DFT results

paraelectric SbSI [Pnma], Si substituting for Sb, 1 in 8; rev-vdW-DF2 (remark: doubtful); theoretical largest gap near EF: 0.383 eV [measured: undoped SbSI (paraelectric, Pnma): optical gap = 1.95 eV (300 K, optical absorption edge)]
MgSe2O5 [Pbcn]; PBE0; theoretical largest gap near EF: 5.118 eV; theoretical highest occupied to lowest unoccupied eigenvalue gap: 5.118 eV
3C-SiC, neutral point defect H_i, calculated in a cell of 54 atoms; AM05; theoretical largest gap near EF: 1.171 eV; theoretical highest occupied to lowest unoccupied eigenvalue gap: 0.000 eV [measured: undoped SiC (3C, F-43m): band gap = 2.4 eV (300 K)]
GeSSe [Cc], point defect Sb_Se, 8.33% Sb-doped; HSE06@PBE (remark: doubtful); theoretical largest gap near EF: 0.975 eV
scandium yttrium oxide (ScYO3) [R3c], neutral point defect Sc_Y, calculated in a cell of 30 atoms; HSEsol; theoretical largest gap near EF: 6.071 eV; theoretical highest occupied to lowest unoccupied eigenvalue gap: 6.071 eV [measured: ScYO3 (amorphous): band gap = 6.0 eV (film)]
Zn3SSeTe [P3m1]; PBE+D3; theoretical largest gap near EF: 0.385 eV; theoretical highest occupied to lowest unoccupied eigenvalue gap: 0.385 eV
magnesium cadmium zinc telluride (MgCd3Zn2Te6) [P3m1], point defect Bi_Te (site 6 of 6), 1 out of 18; PBEsol (remark: doubtful: the moment doesn't fit the electron count, so bands are partly filled on this k-mesh); theoretical largest gap near EF: 0.595 eV; theoretical highest occupied to lowest unoccupied eigenvalue gap: 0.000 eV
lithium tantalum niobium oxide (Li2TaNbO6) [R3], point defect Hf_Nb, 1 out of 4; PBEsol; theoretical largest gap near EF: 3.990 eV; theoretical highest occupied to lowest unoccupied eigenvalue gap: 0.000 eV